Formula  Case  Theory  Remark  Vacuum level (VL) offset of the +P face with respect to the −P face [eV]
unsupported 8-cation-layer (011) slab cleaved from ferroelectric o-ZrO2 (Pca21)  polar axis c, with 3 × (O added as a peroxide) on each face per 38 Å² cell  r²SCAN on r²SCAN+rVV10 geometries  not checked against measurements  -1.04
unsupported 4-cation-layer (011) slab cleaved from ferroelectric o-Hf0.5Zr0.5O2 (Pca21)  polar axis c, Hf and Zr in alternate planes, with 3 H2O taken up on each face and 1 × (H⁺ taken off on the positive face and H⁺ added on the negative face) per 37 Å² cell  LDA on r²SCAN+rVV10 geometries  not checked against measurements; some molecules are loosely bound and turn easily; sensitive to the arrangement of H  0.16
a free-standing (101) film of 8 cation layers cut from polar orthorhombic (Pca21) HfO2  polar axis c, with 3 H2O taken up on each face per 36 Å² cell  r²SCAN+rVV10  not checked against measurements; it may have no barrier to the lower form; sensitive to the arrangement of H; only metastable  -2.80
10-cation-layer free-standing (0001) slab of hexagonal wurtzite ZnO (P63mc)  2×2 cell, with 2 × (OH⁻ added on the positive face and H⁺ added on the negative face) per 36 Å² cell  LDA on r²SCAN+rVV10 geometries  not checked against measurements; sensitive to the arrangement of H  -0.09